Computed values

NiAs-type IrSn
functional: LDA
N(E) within ~0.4 eV of E<sub>F</sub>: 0.440 states/eV per atom

BaSnBi<sub>2</sub> intermetallic, thin (001)-oriented layer, film thickness ~9 Å, plane indexed on the ordered lattice, As replacing the outermost Bi atoms
functional: r2SCAN
remark: doubtful: the cells may differ in a second way, such as a distortion that only some of them made, so their differences needn't come from the stated change
work function φ: 3.9 eV

(010)-oriented triclinic ordered Cd<sub>0.6</sub>Hg<sub>0.4</sub>S<sub>0.2</sub>Te<sub>0.8</sub> surface (space group P1, #1), 9.0 Å slab
functional: PBEsol
calculated smallest direct gap: 1.101 eV

cubic SrFeO<sub>3</sub>, Al<sub>Fe</sub> center, 1/8 substitution
functional: HSE06
remark: doubtful
substitutional energy: -2.9 eV

monoclinic ordered Al<sub>0.6</sub>In<sub>0.4</sub>As<sub>0.4</sub>Sb<sub>0.6</sub> (space group Cm, #8)
functional: PET-MAD-S 1.6+D3(BJ) (machine-learned potential)
longitudinal sound velocity v<sub>l</sub> (polycrystalline): 4.305 km/s
transverse wave speed c<sub>T</sub> in a polycrystalline solid: 2.342 km/s
Debye temperature derived from elastic moduli: 254.7 K

(11-20)-oriented trigonal ZrGe<sub>2</sub>O<sub>6</sub> surface (space group P-31m, #162), 9.8 Å slab
functional: rigid-ion Morse (force field)
γ<sub>surf</sub>: 2.1 J/m^2

rhombohedral titanium rhodium nitride (Ti<sub>2</sub>RhN) (space group R-3m, #166), C<sub>N</sub> center, 1/7 substitution
functional: PET-OMat-S (machine-learned potential)
substitutional energy: 1.8 eV

Hf<sub>5</sub>C<sub>4</sub>N, thin (100)-oriented layer, ~11 Å slab cut parallel to the {310} planes of the cubic parent structure
functional: PBEsol
calculated E<sub>gap</sub>: 0.0 eV

hexagonal strontium iridium oxide (SrIrO<sub>3</sub>) (space group P6<sub>3</sub>mc, #186)
functional: PBEsol
volume: 14 Å³ per atom

monoclinic Al<sub>2</sub>Cu intermetallic (space group P2<sub>1</sub>/m, #11), (010) facet, 5.6 Å slab
functional: BEEF-vdW
remark: doubtful: it includes the strain energy of another functional's geometry
γ<sub>surf</sub>: 1.1 J/m^2

CdI2-type TiTe<sub>2</sub>
functional: optB88-vdW
N(E) within ~0.4 eV of E<sub>F</sub>: 0.556 states/eV per atom

Fe6PdNi5 (space group Cmmm)
functional: PBEsol
remark: without LO-TO splitting
top zone-centre optical mode: 294 cm^-1

rhombohedral lanthanum lead iodide (La<sub>2</sub>PbI<sub>2</sub>) (space group R-3m, #166)
functional: LDA
remark: doubtful: the gap is so narrow that the bands may be crossed or inverted
calculated E<sub>gap</sub>: 0.1 eV

monoclinic CoAu<sub>5</sub>In<sub>4</sub> intermetallic (space group Cm, #8)
functional: PET-OMat-S (machine-learned potential)
lowest optical-branch frequency at the BZ center (negative for an imaginary mode): 18.07 cm^-1

rhombohedral rhodium manganese telluride (RhMn<sub>3</sub>Te<sub>8</sub>) (space group R-3m, #166)
functional: rVV10
bulk modulus K: 33 GPa

tetragonal barium palladium zinc antimonide (BaPdZnSb<sub>2</sub>) (space group P4/nmm, #129), (110) facet, 7.1 Å slab
functional: HSE03+SOC
remark: doubtful: it includes the strain energy of another functional's geometry
γ<sub>surf</sub>: 0.6 J/m^2

orthorhombic FePt<sub>2</sub>Ni<sub>5</sub> intermetallic (space group Cmmm, #65), Va<sub>Ni</sub><sup>×</sup> center (site 2 of 3), supercell of 32 atoms
functional: r2SCAN
mean outward displacement of first-shell atoms from the defect site: -0.019 angstrom
largest displacement of a host atom: 0.054 angstrom

rhombohedral Sc<sub>3</sub>CF<sub>3</sub> (space group R-3, #148), 2D form, 2L
functional: TM
work function φ: 3.4 eV

CuNO3 (space group R-3c), Ag substituting for Cu, 1 in 8
functional: HSE06
remark: doubtful: it includes the strain energy of another functional's geometry
substitutional energy: -0.1 eV

Ti2V3C4 (space group C2/m)
functional: vdW-DF3-opt1
N(E) within ~0.2 eV of E<sub>F</sub>: 0.436 states/eV per atom

KHS (space group Cmcm), (100) surface, 7.0 Å film
functional: r2SCAN
EA: 1.0 eV

orthorhombic InS (space group Pnnm), Cr substituting for S, 1 in 16
functional: PBEsol+DMFT
largest paramagnetic-state d-shell local moment at long times: 4.333 μ_B
max. instantaneous d moment: 4.417 μ_B

tetragonal Ta<sub>5</sub>VSn<sub>2</sub> intermetallic (space group P-4m2, #115)
functional: r²SCAN+SOC
N(E) within ~0.4 eV of E<sub>F</sub>: 1.013 states/eV per atom

HK<sub>3</sub>OS<sub>4</sub>W (space group No. 31), iodine incorporated on the sulfur sublattice (site 2 of 3), 1 in every 16 substituted
functional: HSE06
a: 9.739 angstrom
unit-cell parameter b: 6.570 angstrom
lattice parameter c: 8.314 angstrom
d<sub>avg</sub> (doped site to nearest atom): 2.787 angstrom
volume change per atom: 2.831 %

tetragonal Mo<sub>2</sub>RuNi intermetallic (space group I4/mmm, #139), (100) facet, 3.8 Å slab
functional: HISS
remark: doubtful: it includes the strain energy of another functional's geometry
γ<sub>surf</sub>: 3.0 J/m^2

rhombohedral barium gold oxide (BaAuO<sub>2</sub>) (space group R-3m, #166)
functional: r²SCAN+D4
remark: doubtful: it includes the strain energy of another functional's geometry
ΔE<sub>f</sub>: -1.5 eV per atom

(001)-oriented cubic Te surface (space group Pm-3m, #221), 16.2 Å slab
functional: PET-OMAD-S (machine-learned potential)
γ<sub>surf</sub>: 0.2 J/m^2

rhombohedral ordered ZnS<sub>0.25</sub>Se<sub>0.25</sub>Te<sub>0.5</sub> (space group R3m, #160), S<sub>Te</sub><sup>×</sup> center (site 1 of 2), supercell of 32 atoms
functional: DD-PBE0
calculated largest energy gap near the Fermi level: 1.299 eV
calculated gap between the highest occupied and lowest unoccupied levels: 1.299 eV

monoclinic Ba<sub>2</sub>Ir<sub>2</sub>SO<sub>3</sub> (space group Pm, #6)
functional: r2SCAN
volume: 19 Å³ per atom

trigonal indium gallium aluminum phosphide (InGa<sub>2</sub>Al<sub>3</sub>P<sub>6</sub>) (space group P3m1, #156)
functional: DD-r²SCANH
calculated largest energy gap near the Fermi level: 2.162 eV
calculated gap between the highest occupied and lowest unoccupied levels: 2.162 eV

Ag<sub>2</sub>Cl<sub>6</sub>Rh (space group R-3, rhombohedral)
functional: r²SCAN+D3(BJ)-ATM+SOC
volume: 23 Å³ per atom

LaScAgGa (space group F-43m)
functional: PBEsol
N(E) within ~0.4 eV of E<sub>F</sub>: 0.956 states/eV per atom